Within r2SCAN, the 189Os Mössbauer resonance in Ca2PbOsO6 (space group R3, #146) is found to have a quadrupole coupling (Os) of 2.06 mm/s, a field gradient Vzz (Os) of 2.89 ×10²¹ V/m² and a field gradient's asymmetry (Os) of 0.00.
CoPd12Pt3 (space group P4/mmm) was studied in r2SCAN, where its mean Bader basin volume (Co) equals 10.9 Å³, its mean Bader basin volume (Pd) equals 14.6 Å³ and its mean Bader basin volume (Pt) equals 17.0 Å³.
C15 HfV2 was studied in B3LYP, where its formation energy equals -0.07 eV/atom.
Within r2SCAN, LaRh2PtB (space group P4/mmm, #123) is found to have a field gradient Vzz (Pt) of -23.2 ×10²¹ V/m², a field gradient's asymmetry (Pt) of 0.00, a field gradient Vzz (B) of -0.10 ×10²¹ V/m², a quadrupole coupling size (B) of 0.095 MHz and a highest NQR line (B) of 0.048 MHz.
Ba4SbP (space group C2/c) was studied in r2SCAN+rVV10, where its net magnetic moment equals 0.00 μB/atom.
ordered Ga0.5Al0.5N (space group Pmc21, #26) was studied in r2SCAN (remark: signs depend on the cell's orientation), where its second-harmonic coefficient (d33) equals 0.15 pm/V.
Within r2SCAN+U+rVV10, NiAuI4 (space group C2/m, #12) is found to have a states at Fermi level with spin-orbit coupling of 0.29 per eV per atom.
The 193Ir Mössbauer spectrum of Sc4IrPt2 (space group R-3m) was studied in r2SCAN, where its quadrupole splitting (Ir) equals 0.08 mm/s.